DFT results

zircon-type ScPO4 in I41/amd / Boltzmann equation in r2SCAN / proportion of κ<sub>L</sub> due to wave-like phonon tunnelling at 300 K (Boltzmann equation, r2SCAN) 3.77 % / κ<sub>L</sub> anisotropy (max/min) at 300 K from the r²SCAN phonon BTE 1.55 / lowest principal lattice thermal conductivity at 300 K from the phonon Boltzmann equation with r2SCAN force constants 14.41 W/m·K / ⟨Γ/ω⟩ (phonon BTE, r2SCAN, 300 K) 1.09 % / r2SCAN direction-averaged lattice thermal conductivity κ<sub>L</sub> at 300 K 17.0 W/m·K
chalcopyrite As<sub>2</sub>SiZn / Boltzmann equation in r2SCAN+rVV10 / proportion of κ<sub>L</sub> due to wave-like phonon tunnelling at 300 K (Boltzmann equation, r2SCAN) 0.71 % / κ<sub>L</sub> anisotropy (max/min) at 300 K from the r²SCAN phonon BTE 1.10 / lowest principal lattice thermal conductivity at 300 K from the phonon Boltzmann equation with r2SCAN force constants 21.30 W/m·K / ⟨Γ/ω⟩ (phonon BTE, r2SCAN, 300 K) 0.44 % / orientation-averaged phonon thermal conductivity at 300 K from r²SCAN Boltzmann transport calculations 22.78 W/m·K; vs lab value: thermal conductivity = 0.14 W/(cm K) (300 K)
BaO<sub>12</sub>W<sub>4</sub> in Im-3m, no. 229 / Boltzmann equation in r2SCAN / proportion of κ<sub>L</sub> due to wave-like phonon tunnelling at 300 K (Boltzmann equation, r2SCAN) 4.66 % / ⟨Γ/ω⟩ (phonon BTE, r2SCAN, 300 K) 1.31 %
CuIn<sub>3</sub>Se<sub>5</sub> in P1, no. 1 / Boltzmann equation in r2SCAN / proportion of κ<sub>L</sub> due to wave-like phonon tunnelling at 300 K (Boltzmann equation, r2SCAN) 3.00 % / r2SCAN anisotropy ratio (max/min) of the lattice thermal conductivity κ<sub>L</sub> at 300 K 1.3 / minimum over directions of the r2SCAN lattice thermal conductivity (LTC) at 300 K 2.67 W/m·K / mode-averaged phonon linewidth normalized by frequency at 300 K with the r2SCAN meta-GGA 2.2 % / orientation-averaged phonon thermal conductivity at 300 K from r²SCAN Boltzmann transport calculations 3.11 W/m·K
PbTi2O5 in Pmmn / Boltzmann equation in r2SCAN / proportion of κ<sub>L</sub> due to wave-like phonon tunnelling at 300 K (Boltzmann equation, r2SCAN) 16.54 % / κ<sub>L</sub> anisotropy (max/min) at 300 K from the r²SCAN phonon BTE 2.90 / lowest principal lattice thermal conductivity at 300 K from the phonon Boltzmann equation with r2SCAN force constants 1.37 W/m·K / ⟨Γ/ω⟩ (phonon BTE, r2SCAN, 300 K) 3.89 % / r2SCAN direction-averaged lattice thermal conductivity κ<sub>L</sub> at 300 K 2.77 W/m·K
AlLiTe<sub>2</sub> in I-42d, no. 122 / Boltzmann equation in r2SCAN+rVV10 / proportion of κ<sub>L</sub> due to wave-like phonon tunnelling at 300 K (Boltzmann equation, r2SCAN) 1.52 % / κ<sub>L</sub> anisotropy (max/min) at 300 K from the r²SCAN phonon BTE 1.35 / lowest principal lattice thermal conductivity at 300 K from the phonon Boltzmann equation with r2SCAN force constants 5.61 W/m·K / ⟨Γ/ω⟩ (phonon BTE, r2SCAN, 300 K) 1.02 % / orientation-averaged phonon thermal conductivity at 300 K from r²SCAN Boltzmann transport calculations 6.26 W/m·K
Ga<sub>4</sub>GeSb<sub>2</sub>Te in I-42m, no. 121 / Boltzmann equation in r2SCAN+rVV10 / proportion of κ<sub>L</sub> due to wave-like phonon tunnelling at 300 K (Boltzmann equation, r2SCAN) 0.77 % / κ<sub>L</sub> anisotropy (max/min) at 300 K from the r²SCAN phonon BTE 1.14 / lowest principal lattice thermal conductivity at 300 K from the phonon Boltzmann equation with r2SCAN force constants 12.35 W/m·K / ⟨Γ/ω⟩ (phonon BTE, r2SCAN, 300 K) 0.76 % / average lattice thermal conductivity at 300 K (r2SCAN+rVV10) 13.47 W/m·K
Ruddlesden-Popper Ba<sub>2</sub>O<sub>4</sub>Sn in I4/mmm, no. 139 / Boltzmann equation in r2SCAN / proportion of κ<sub>L</sub> due to wave-like phonon tunnelling at 300 K (Boltzmann equation, r2SCAN) 3.51 % / r2SCAN anisotropy ratio (max/min) of the lattice thermal conductivity κ<sub>L</sub> at 300 K 1.33 / minimum over directions of the r2SCAN lattice thermal conductivity (LTC) at 300 K 4.99 W/m·K / mode-averaged phonon linewidth normalized by frequency at 300 K with the r2SCAN meta-GGA 2.3 % / orientation-averaged phonon thermal conductivity at 300 K from r²SCAN Boltzmann transport calculations 6.09 W/m·K
GeKNO in Pca2<sub>1</sub>, no. 29 / Boltzmann equation in r2SCAN / proportion of κ<sub>L</sub> due to wave-like phonon tunnelling at 300 K (Boltzmann equation, r2SCAN) 7.00 % / κ<sub>L</sub> anisotropy (max/min) at 300 K from the r²SCAN phonon BTE 3.31 / lowest principal lattice thermal conductivity at 300 K from the phonon Boltzmann equation with r2SCAN force constants 1.83 W/m·K / ⟨Γ/ω⟩ (phonon BTE, r2SCAN, 300 K) 2.10 % / r2SCAN direction-averaged lattice thermal conductivity κ<sub>L</sub> at 300 K 4.1 W/m·K
Na<sub>2</sub>O<sub>7</sub>Si<sub>2</sub>Zn<sub>2</sub> in Ama2, no. 40 / Boltzmann equation in r2SCAN / proportion of κ<sub>L</sub> due to wave-like phonon tunnelling at 300 K (Boltzmann equation, r2SCAN) 13.97 % / r2SCAN anisotropy ratio (max/min) of the lattice thermal conductivity κ<sub>L</sub> at 300 K 1.37 / minimum over directions of the r2SCAN lattice thermal conductivity (LTC) at 300 K 2.17 W/m·K / mode-averaged phonon linewidth normalized by frequency at 300 K with the r2SCAN meta-GGA 2.9 % / orientation-averaged phonon thermal conductivity at 300 K from r²SCAN Boltzmann transport calculations 2.59 W/m·K
ZnO in F-43m / Boltzmann equation in r2SCAN / proportion of κ<sub>L</sub> due to wave-like phonon tunnelling at 300 K (Boltzmann equation, r2SCAN) 0.50 % / κ<sub>L</sub> anisotropy (max/min) at 300 K from the r²SCAN phonon BTE 1.00 / lowest principal lattice thermal conductivity at 300 K from the phonon Boltzmann equation with r2SCAN force constants 53.18 W/m·K / ⟨Γ/ω⟩ (phonon BTE, r2SCAN, 300 K) 0.72 % / r2SCAN direction-averaged lattice thermal conductivity κ<sub>L</sub> at 300 K 53.2 W/m·K; vs lab value: ZnO (wurtzite, P63mc): thermal conductivity = 0.54 W/(cm K), or 54 W/(m K) (approximate value)
BeCd<sub>3</sub>S<sub>4</sub> in I-42m, no. 121 / Boltzmann equation in r2SCAN+rVV10 / proportion of κ<sub>L</sub> due to wave-like phonon tunnelling at 300 K (Boltzmann equation, r2SCAN) 1.46 % / κ<sub>L</sub> anisotropy (max/min) at 300 K from the r²SCAN phonon BTE 1.13 / lowest principal lattice thermal conductivity at 300 K from the phonon Boltzmann equation with r2SCAN force constants 5.60 W/m·K / ⟨Γ/ω⟩ (phonon BTE, r2SCAN, 300 K) 1.30 % / orientation-averaged phonon thermal conductivity at 300 K from r²SCAN Boltzmann transport calculations 6.09 W/m·K
melilite-type Be<sub>2</sub>Ho<sub>2</sub>O<sub>7</sub>Si / Boltzmann equation in r2SCAN / proportion of κ<sub>L</sub> due to wave-like phonon tunnelling at 300 K (Boltzmann equation, r2SCAN) 7.35 % / r2SCAN anisotropy ratio (max/min) of the lattice thermal conductivity κ<sub>L</sub> at 300 K 1.3 / minimum over directions of the r2SCAN lattice thermal conductivity (LTC) at 300 K 6.81 W/m·K / mode-averaged phonon linewidth normalized by frequency at 300 K with the r2SCAN meta-GGA 1.7 % / orientation-averaged phonon thermal conductivity at 300 K from r²SCAN Boltzmann transport calculations 7.48 W/m·K
As<sub>2</sub>PSr in C2/m, no. 12 / Boltzmann equation in r2SCAN / proportion of κ<sub>L</sub> due to wave-like phonon tunnelling at 300 K (Boltzmann equation, r2SCAN) 3.25 % / ⟨Γ/ω⟩ (phonon BTE, r2SCAN, 300 K) 1.66 %
zinc-blende AlP in F-43m / Boltzmann equation in r2SCAN / proportion of κ<sub>L</sub> due to wave-like phonon tunnelling at 300 K (Boltzmann equation, r2SCAN) 0.43 % / κ<sub>L</sub> anisotropy (max/min) at 300 K from the r²SCAN phonon BTE 1.00 / lowest principal lattice thermal conductivity at 300 K from the phonon Boltzmann equation with r2SCAN force constants 106.60 W/m·K / ⟨Γ/ω⟩ (phonon BTE, r2SCAN, 300 K) 0.28 % / orientation-averaged phonon thermal conductivity at 300 K from r²SCAN Boltzmann transport calculations 106.60 W/m·K / mean phonon thermal conductivity κ<sub>ph</sub> at 300 K and 20 nm grain size calculated with the r2SCAN functional 14.29 W/m·K; vs lab value: thermal conductivity = 92 W/(m K) (sphalerite, 300 K)
Al<sub>2</sub>O<sub>6</sub>Sr<sub>3</sub> in I4/mmm, no. 139 / Boltzmann equation in r2SCAN / proportion of κ<sub>L</sub> due to wave-like phonon tunnelling at 300 K (Boltzmann equation, r2SCAN) 5.47 % / κ<sub>L</sub> anisotropy (max/min) at 300 K from the r²SCAN phonon BTE 1.62 / lowest principal lattice thermal conductivity at 300 K from the phonon Boltzmann equation with r2SCAN force constants 6.32 W/m·K / mode-averaged phonon linewidth normalized by frequency at 300 K with the r2SCAN meta-GGA 1.8 % / orientation-averaged phonon thermal conductivity at 300 K from r²SCAN Boltzmann transport calculations 8.93 W/m·K